{"formula": "rock-salt SrS", "sg": "Fm-3m", "case": "at 1.5 GPa", "xc": "TASK", "mean electron effective mass [m_e]": 0.42}
{"formula": "TiSi7C8", "sg": "P3m1", "case": "-3% biaxial strain in the (0001) plane", "xc": "LDA", "mean electron effective mass [m_e]": 1.57}
{"formula": "SrCaTiO4", "sg": "I4mm", "xc": "LDA", "remark": "doubtful", "mean electron effective mass [m_e]": 0.58}
{"formula": "Pb3HfTi2O9", "sg": "Cmmm", "xc": "optB88-vdW", "remark": "doubtful", "mean electron effective mass [m_e]": 0.73}
{"formula": "orthorhombic SiS2", "case": "[010] axis strained by -2.25%, remaining dimensions unchanged", "xc": "PBE+D3(BJ)", "mean electron effective mass [m_e]": 0.90}
{"formula": "ordered W0.5Mo0.5Se2", "case": "nanosheet, uniaxial strain of +1.5% parallel to the shortest primitive vector", "xc": "GFN1-xTB (tight binding)", "mean electron effective mass [m_e]": 0.56}
{"formula": "GaAl5P3As3", "sg": "P3m1", "case": "-1% biaxial strain in the (0001) plane", "xc": "r2SCAN+rVV10", "mean electron effective mass [m_e]": 0.33}
{"formula": "zinc-blende InP", "sg": "F-43m", "case": "+1% uniaxial strain along [111]", "experimental value": "unstrained InP (F-43m): electron mass 0.08 m_e (300 K)", "xc": "WC", "mean electron effective mass [m_e]": 0.04}